Ba4Zr3SnO12 (space group Im-3m) by r2SCAN+rVV10 → theoretical minimum direct band gap 4.383 eV